Compound, Space group, Functional, Remark, Result
Ba-Rh-Au compound Ba2RhAu, "P21/m, #11", DFT-r2SCAN, -, nearest-neighbour Rh–Au distance 2.82 Å; nearest-neighbour Ba–Rh distance 3.23 Å
rubidium sodium chromium chloride (Rb2NaCrCl6), "Fm-3m, #225", r2SCAN+U+rVV10, -, magnetic moment per atom 0.00 Bohr magnetons per atom
Nb-Ru-Ir compound Nb3Ru2Ir, "Cmmm, #65", DFT-r2SCAN, -, calculated band gap including spin-orbit coupling 0.00 eV
barium cobalt rhodium arsenide (BaCoRhAs2), "I-4m2, #119", DFT-r2SCAN, -, plasma frequency 3.31 eV; r.m.s. Fermi speed 4.03 ×10⁵ m/s; ρλ 20.3 ×10⁻¹⁶ Ω m²; lowest Drude plasma frequency 2.44 eV; maximum plasma energy ħω_p 3.66 eV; ρλ along the most favorable axis 16.5 ×10⁻¹⁶ Ω m²
Ca-Rh-Au compound Ca3RhAu2, "Pnma, #62", DFT-r2SCAN, -, Rh 4d orbital occupancy per atom 9.0; normalized first moment of the occupied Rh 4d projected density of states about E_F -1.71 eV; Au 5d orbital occupancy per atom 9.8; normalized first moment of the occupied Au 5d projected density of states about E_F -4.74 eV
C2H8I6N4S2, "C2/c, #15", r2SCAN+rVV10, -, mean atoms-in-molecules (AIM) basin volume for C 6.2 Å^3; mean atoms-in-molecules (AIM) basin volume for H 3.5 Å^3; mean atoms-in-molecules (AIM) basin volume for N 16.9 Å^3; mean atoms-in-molecules (AIM) basin volume for S 26.8 Å^3; mean atoms-in-molecules (AIM) basin volume for I 44.9 Å^3
Ca-Rh-Cu-In compound Ca2RhCuIn, "Imm2, #44", DFT-r2SCAN, "metallic, and in good metals electrons carry most of the heat", bulk/shear modulus ratio 2.39; longitudinal speed of sound 4.26 km s⁻¹; transverse sound velocity 2.21 km s⁻¹; average sound velocity 2.47 km s⁻¹; Debye temp. 262 K; theoretical minimum κ_L 0.61 W/(m·K)
strontium calcium palladium oxide (SrCaPdO3), "C2/m, #12", DFT-r2SCAN, -, ΔH_f -2.30 eV atom⁻¹
copper molybdenum oxide (Cu3Mo2O9), "P-1, #2", DFT-HSE06, -, calculated band gap 3.47 eV
C10H4N2S6, "P-1, #2", r2SCAN+rVV10, -, pressure derivative of the band gap -64.0 meV/GPa; calculated band gap volume deformation potential 0.83 eV; calculated hydrostatic deformation potential of the lowest direct gap (dE/d ln V) 0.49 eV; inverse volume compressibility 12.9 GPa
BaCr2AsO10, "P-1, #2", DFT-r2SCAN, -, electron DOS mass m_de 12 m_e; electron effective density of states (Nc) at 300 K 1.1e+21 cm⁻³; energy separation to the next conduction band 0.01 eV; m_h 31 m_e; density of states effective mass of holes 17 m_e; N_v at 300 K 1.7e+21 cm⁻³
Zr-Ni-Ga compound Zr6Ni16Ga7, "Fm-3m, #225", DFT-r2SCAN, -, main component V_zz of the EFG tensor at Zr 4.85 ×10²¹ V/m²; (V_xx − V_yy)/V_zz at the Zr site 0.00; magnitude of the Zr quadrupole coupling constant 20.6 MHz; Zr NQR frequency ν_NQR (highest line) 6.19 MHz
Tl4Y3InS8, R-3m, r2SCAN+rVV10, -, ΔH_f -1.46 eV atom⁻¹
Ti-Mn-Al compound TiMn2Al5, "I4/mmm, #139", DFT-r2SCAN, -, calculated band gap 0.00 eV
cesium uranium neptunium sulfide (Cs2UNp2S6), "C2/m, #12", r2SCAN+rVV10, -, magnetic moment per atom 0.91 Bohr magnetons per atom
K2AmP4O12, "I-4, #82", DFT-r2SCAN, -, Am spin moment magnitude (with SOC) 6.14 μ_B; total m_s (with SOC) 6.87 μB per formula unit
W-Fe compound WFe3, "Immm, #71", DFT-r2SCAN, -, mean atoms-in-molecules (AIM) basin volume for W 15.4 Å^3; mean atoms-in-molecules (AIM) basin volume for Fe 11.6 Å^3
Ni-Pt-Ag compound NiPt5Ag2, "I4/mmm, #139", DFT-r2SCAN, -, magnetic moment per atom 0.25 Bohr magnetons per atom
calcium aluminum telluride (CaAl4Te7), "Pmn21, #31", r2SCAN+rVV10, -, Al 3p orbital occupancy per atom 1.8; Te 5s orbital occupancy per atom 1.7; centroid of the occupied Te 5s PDOS (E_VBM = 0) -10.48 eV; Te 5p orbital occupancy per atom 4.5; centroid of the occupied Te 5p PDOS (E_VBM = 0) -1.88 eV
Ca-Cu-Ga compound Ca5Cu2Ga, "I4/mcm, #140", DFT-r2SCAN, -, Cu 3d orbital occupancy per atom 9.9; normalized first moment of the occupied Cu 3d projected density of states about E_F -3.02 eV; Ga 4s orbital occupancy per atom 1.7; normalized first moment of the occupied Ga 4s projected density of states about E_F -5.77 eV; Ga 4p orbital occupancy per atom 3.7; normalized first moment of the occupied Ga 4p projected density of states about E_F -1.13 eV
KLiMnSe2, I-4m2, DFT-r2SCAN, -, hole effective mass m_h* in the (001) plane 1.4 m_e; hole effective mass along c 0.62 m_e
Ca-Pd-Sn compound Ca2Pd3Sn2, "R3m, #160", DFT-r2SCAN, -, R(450 nm) 43 %; R(550 nm) 47 %; R(633 nm) 38 %; R(650 nm) 39 %
Ca3Cu4Zn2, C2/m, DFT-r2SCAN, -, DOS at the Fermi level 0.50 per eV per atom
Y3Mg2Ag3, Immm, DFT-r2SCAN, -, main component V_zz of the EFG tensor at Mg -0.84 ×10²¹ V/m²; (V_xx − V_yy)/V_zz at the Mg site 0.23; magnitude of the Mg quadrupole coupling constant 4.03 MHz; Mg NQR frequency ν_NQR (highest line) 1.20 MHz
mercury titanium bromide (HgTi2Br6), "C2/m, #12", r2SCAN+U+rVV10, -, electron DOS mass m_de 4.6 m_e; electron effective density of states (Nc) at 300 K 2.5e+20 cm⁻³; E(next same-spin CB) − E(lowest CB) 0.04 eV; ΔE from CBM to opposite-spin CBM 0.59 eV; m_h 1.3 m_e; density of states effective mass of holes 1.0 m_e
CaHg3F8, Pm-3m, r2SCAN shifted to the HSE06 gap, -, long-wavelength refractive index 1.69; electronic dielectric constant 2.85; n at 589 nm 1.71; Abbe's number 39; energy at which direct absorption first reaches 1 per micrometre 4.66 eV; calculated absorption threshold measured from the band-gap energy 0.95 eV
ordered Mg0.5Zn1.5IrGe, "P3m1, #156", DFT-r2SCAN, -, shear modulus G 60.9 GPa; modulus of elasticity 160 GPa; ν 0.31; mass density 9.86 g/cm3; inverse volume compressibility 137 GPa; universal anisotropy factor A_U 0.67
AcFeCoB2, I-4m2, DFT-r2SCAN, -, ΔH_f -0.25 eV atom⁻¹
Sr-Ru-Ga compound Sr2Ru5Ga9, "I4/mmm, #139", DFT-r2SCAN, -, R(450 nm) 43 %; R(550 nm) 53 %; R(633 nm) 50 %; R(650 nm) 50 %
C22H30N4O12Zn3, "P-1, #2", DFT-HSE06, -, calculated direct band gap 3.24 eV; calculated band gap including spin-orbit coupling 3.20 eV
AlPO4, "P21, #4", DFT-r2SCAN, -, mean Bader effective charge Q_B of Al 2.61 e; mean Bader effective charge Q_B of P 3.95 e; mean Bader effective charge Q_B of O -1.64 e
FeCrO2F2, "Pmm2, #25", r2SCAN+U+rVV10 shifted to the HSE06 gap, -, energy at which direct absorption first reaches 1 per micrometre 3.45 eV; calculated absorption threshold measured from the band-gap energy 0.16 eV; energy at which direct absorption first reaches 10 per micrometre 4.58 eV; α_direct at λ = 589 nm 0.00 per μm; ideal PCE at 0.5 μm absorber thickness (direct transitions only) 1.5 %